First-principles data

Q: What does ωB97M-V/SMD//B3LYP-D4 give for the second intermediate in the aqueous cleavage of the Si-N bond of SiH2(NH2)-NHSiH3 (a cluster model of hydrogen-rich nitride or polysilazane) by water (3 further explicit waters, in pure water, associative path; at this point: adduct)?
A: The bond order (Wiberg) of the Si–N linkage to the departing fragment is 0.43, the IAO partial charge of the central Si is 1.28 e, the IAO charge on the leaving N is -0.95 e and the new-bond Si–O Wiberg index is 0.81.

Q: What does ωB97M-V/SMD//B3LYP-D4 give for the fourth transition state in the aqueous cleavage of the Si-N bond of SiH(NH2)2-NHSiH3 (a cluster model of hydrogen-rich nitride or polysilazane) by H3PO4 (3 further explicit waters, etchant at 1 mol/L, associative path; at this point: H transfer)?
A: The bond order (Wiberg) of the Si–N linkage to the departing fragment is 0.57, the IAO partial charge of the central Si is 1.49 e and the IAO charge on the leaving N is -1.10 e.

Q: What does ωB97M-V/SMD//B3LYP-D4 give for the fifth intermediate in the aqueous cleavage of the Si-N bond of Si(NH2)2F-NHSiH3 (a cluster model of silicon nitride) by H2O2 (keeping its O-O bond) (3 further explicit waters, etchant at 1 mol/L, associative path; at this point: adduct)?
A: The bond order (Wiberg) of the Si–N linkage to the departing fragment is 0.65, the IAO partial charge of the central Si is 1.79 e and the IAO charge on the leaving N is -1.20 e.

Q: What does ωB97M-V/SMD//B3LYP-D4 give for the first intermediate (INT1) in the aqueous reaction of HF with Si(NH2)3-NHSi(NH2)3 (silicon nitride cluster model, Si-N scission) (3 further explicit waters, etchant at 1 mol/L, associative path; at this point: adduct)?
A: The bond order (Wiberg) of the Si–N linkage to the departing fragment is 0.72, the IAO partial charge of the central Si is 1.77 e, the IAO charge on the leaving N is -1.20 e and the new-bond Si–F Wiberg index is 0.48.

Q: What does ωB97M-V/SMD//B3LYP-D4 give for the ninth intermediate in the aqueous cleavage of the Si-N bond of Si(NH2)3-NHSi(OH)3 (a cluster model of silicon nitride) by water (helped by H3PO4) (3 further explicit waters, etchant at 1 mol/L, associative path; at this point: adduct)?
A: The bond order (Wiberg) of the Si–N linkage to the departing fragment is 0.42, the IAO partial charge of the central Si is 1.74 e, the IAO charge on the leaving N is -0.96 e and the new-bond Si–O Wiberg index is 0.68.

Task: estimate the ωB97M-V/SMD//B3LYP-D4 result for the second Si–N cleavage intermediate of Si(NH2)2F-NHSiH3 (SiN_x cluster model) in aqueous medium with H3PO4 as the attacking reagent (no further explicit waters, etchant at 1 mol/L, associative path; at this point: adduct).
Answer: bond order (Wiberg) of the Si–N linkage to the departing fragment 0.47, IAO partial charge of the central Si 1.84 e, IAO charge on the leaving N -0.94 e and new-bond Si–O Wiberg index 0.65

Q: What does ωB97M-V/SMD//B3LYP-D4 give for the sixth transition state in the aqueous cleavage of the Si-N bond of Si(NH2)2F-N(SiH3)2 (a cluster model of silicon nitride) by acid hydrolysis with H3O⁺ (3 further explicit waters, etchant at 1 mol/L, associative path; at this point: Si-N breaks)?
A: The bond order (Wiberg) of the Si–N linkage to the departing fragment is 0.12, the IAO partial charge of the central Si is 1.86 e and the IAO charge on the leaving N is -1.14 e.

Task: estimate the ωB97M-V/SMD//B3LYP-D4 result for the first intermediate in the aqueous cleavage of the Si-N bond of Si(NH2)F2-N(SiH3)2 (a cluster model of silicon nitride) by acid hydrolysis with H3O⁺ (3 further explicit waters, etchant at 1 mol/L, associative path; at this point: adduct).
Answer: bond order (Wiberg) of the Si–N linkage to the departing fragment 0.79, IAO partial charge of the central Si 1.93 e, IAO charge on the leaving N -1.32 e and new-bond Si–O Wiberg index 0.61

Task: estimate the ωB97M-V/SMD//B3LYP-D4 result for the first intermediate in the aqueous cleavage of the Si-N bond of Si(NHSiH3)2F-NHSiH3 (a cluster model of silicon nitride) by HF with HCl (3 further explicit waters, etchant at 1 mol/L, its parts already together, associative path; at this point: adduct).
Answer: bond order (Wiberg) of the Si–N linkage to the departing fragment 0.51, IAO partial charge of the central Si 1.83 e and IAO charge on the leaving N -0.94 e

Q: What does ωB97M-V/SMD//B3LYP-D4 give for the fifth intermediate in the aqueous cleavage of the Si-N bond of Si(NH2)3-NHSiH3 (a cluster model of silicon nitride) by water (helped by NH4⁺) (3 further explicit waters, etchant at 1 mol/L, associative path; at this point: adduct)?
A: The bond order (Wiberg) of the Si–N linkage to the departing fragment is 0.39, the IAO partial charge of the central Si is 1.71 e, the IAO charge on the leaving N is -0.94 e and the new-bond Si–O Wiberg index is 0.84.

Task: estimate the ωB97M-V/SMD//B3LYP-D4 result for the intermediate in the aqueous cleavage of the Si-N bond of Si(SiH3)(NH2)2-NHSiH3 (a cluster model of silicon-rich nitride) by OH⁻ (3 further explicit waters, etchant at 1 mol/L, associative path; at this point: adduct).
Answer: bond order (Wiberg) of the Si–N linkage to the departing fragment 0.72, IAO partial charge of the central Si 1.46 e, IAO charge on the leaving N -1.16 e and new-bond Si–O Wiberg index 0.48

Task: estimate the ωB97M-V/SMD//B3LYP-D4 result for the first intermediate in the aqueous cleavage of the Si-N bond of Si(NHSiH3)2(NH2)-NH2 (a cluster model of silicon nitride) by F⁻ (3 further explicit waters, etchant at 1 mol/L, associative path; at this point: adduct).
Answer: bond order (Wiberg) of the Si–N linkage to the departing fragment 0.70, IAO partial charge of the central Si 1.72 e, IAO charge on the leaving N -0.98 e and new-bond Si–F Wiberg index 0.34

Q: What does ωB97M-V/SMD//B3LYP-D4 give for the intermediate in the aqueous cleavage of the Si-N bond of Si(OH)3-N(CH3)2 (a cluster model of SiCN) by HF with H3O⁺ (3 further explicit waters, etchant at 1 mol/L, its parts already together, associative path; at this point: adduct)?
A: The bond order (Wiberg) of the Si–N linkage to the departing fragment is 0.41, the IAO partial charge of the central Si is 1.90 e, the IAO charge on the leaving N is -0.47 e and the new-bond Si–F Wiberg index is 0.52.

Q: What does ωB97M-V/SMD//B3LYP-D4 give for the second intermediate in the aqueous cleavage of the Si-N bond of SiF2-NH in the ring SiF2NH(SiH2NH)2 (a cluster model of silicon nitride) by HF2⁻ (3 further explicit waters, etchant at 1 mol/L, associative path; at this point: adduct)?
A: The bond order (Wiberg) of the Si–N linkage to the departing fragment is 0.42, the IAO partial charge of the central Si is 1.89 e, the IAO charge on the leaving N is -0.94 e and the new-bond Si–O Wiberg index is 0.48.

Task: estimate the ωB97M-V/SMD//B3LYP-D4 result for the first transition state for Si-N bond cleavage in the silicon nitride cluster model Si(NH2)2(OH)-NHSiH3 by HCl in water (3 further explicit waters, etchant at 1 mol/L, its parts already together, associative path; at this point: Si-O forms and 3 H transfers).
Answer: bond order (Wiberg) of the Si–N linkage to the departing fragment 0.77, IAO partial charge of the central Si 1.76 e, IAO charge on the leaving N -1.19 e and Wiberg bond order (WBO) of the forming silicon–oxygen bond 0.47

Task: estimate the ωB97M-V/SMD//B3LYP-D4 result for the fourth intermediate in the aqueous cleavage of the Si-N bond of Si(NH2)3-NHSi(OH)3 (a cluster model of silicon nitride) by F⁻ (3 further explicit waters, etchant at 1 mol/L, associative path; at this point: adduct).
Answer: bond order (Wiberg) of the Si–N linkage to the departing fragment 0.37, IAO partial charge of the central Si 1.77 e, IAO charge on the leaving N -0.97 e and new-bond Si–F Wiberg index 0.49

Q: What does ωB97M-V/SMD//B3LYP-D4 give for the first transition state in the aqueous cleavage of the Si-N bond of Si(NHSiH3)(NH2)2-NHSiH3 (a cluster model of silicon nitride) by H3PO4 (3 further explicit waters, etchant at 1 mol/L, associative path; at this point: Si-O forms)?
A: The bond order (Wiberg) of the Si–N linkage to the departing fragment is 0.82, the IAO partial charge of the central Si is 1.73 e, the IAO charge on the leaving N is -1.16 e and the Wiberg bond order (WBO) of the forming silicon–oxygen bond is 0.21.

Q: What does ωB97M-V/SMD//B3LYP-D4 give for the first transition state for Si-N bond cleavage in the silicon nitride cluster model Si(NHSiH3)(OH)2-NHSiH3 by HF in water (3 further explicit waters, etchant at 1 mol/L, associative path; at this point: Si-F forms)?
A: The bond order (Wiberg) of the Si–N linkage to the departing fragment is 0.82, the IAO partial charge of the central Si is 1.86 e, the IAO charge on the leaving N is -1.19 e and the Wiberg bond order (WBO) of the forming silicon–fluorine bond is 0.14.

Task: estimate the ωB97M-V/SMD//B3LYP-D4 result for the third transition state in the aqueous cleavage of the Si-N bond of Si(NH2)2-NH in the ring Si(NH2)2NH(SiH2NH)2 (a cluster model of silicon nitride) by water (helped by H3PO4) (3 further explicit waters, etchant at 1 mol/L, associative path; at this point: H transfer).
Answer: bond order (Wiberg) of the Si–N linkage to the departing fragment 0.62, IAO partial charge of the central Si 1.75 e and IAO charge on the leaving N -1.06 e

Q: What does ωB97M-V/SMD//B3LYP-D4 give for the SiF3-NH2 cluster model of silicon nitride at the second transition state of H3PO4-mediated Si–N bond hydrolysis in water (3 further explicit waters, etchant at 1 mol/L, associative path; at this point: 2 H transfers)?
A: The bond order (Wiberg) of the Si–N linkage to the departing fragment is 0.71, the IAO partial charge of the central Si is 1.99 e and the IAO charge on the leaving N is -0.99 e.

Q: What does ωB97M-V/SMD//B3LYP-D4 give for the second transition state in the aqueous cleavage of the Si-N bond of Si(OPO(OH)2)(OH)2-NHSiH3 (a cluster model of nitride in phosphoric acid) by acid hydrolysis with H3O⁺ (3 further explicit waters, etchant at 1 mol/L, associative path; at this point: H transfer)?
A: The bond order (Wiberg) of the Si–N linkage to the departing fragment is 0.43, the IAO partial charge of the central Si is 1.87 e and the IAO charge on the leaving N is -0.93 e.

Q: What does ωB97M-V/SMD//B3LYP-D4 give for the intermediate in the aqueous cleavage of the Si-N bond of Si(NH2)2F-NHSiH3 (a cluster model of silicon nitride) by OH⁻ (no further explicit waters, etchant at 1 mol/L, associative path; at this point: adduct)?
A: The bond order (Wiberg) of the Si–N linkage to the departing fragment is 0.68, the IAO partial charge of the central Si is 1.77 e, the IAO charge on the leaving N is -1.19 e and the new-bond Si–O Wiberg index is 0.55.

Task: estimate the ωB97M-V/SMD//B3LYP-D4 result for the second transition state in the aqueous cleavage of the Si-N bond of SiCl(OH)2-NHSiH3 (a cluster model of nitride with leftover Cl) by acid hydrolysis with H3O⁺ (3 further explicit waters, etchant at 1 mol/L, associative path; at this point: H transfer).
Answer: bond order (Wiberg) of the Si–N linkage to the departing fragment 0.44, IAO partial charge of the central Si 1.71 e and IAO charge on the leaving N -0.93 e

Q: What does ωB97M-V/SMD//B3LYP-D4 give for the third activated complex formed as water breaks the Si–N bond of Si(NH2)3-NHSiH3 (a cluster mimicking silicon nitride) with the help of HF in an aqueous medium (3 further explicit waters, etchant at 1 mol/L, associative path; at this point: H transfer)?
A: The bond order (Wiberg) of the Si–N linkage to the departing fragment is 0.59, the IAO partial charge of the central Si is 1.72 e and the IAO charge on the leaving N is -1.08 e.